DFT results

Compound & Space group & Functional & Mean atomic volume [A^3/atom] \\
\hline
K2SnH6 & P-3m1 & r²SCAN & 14.3 \\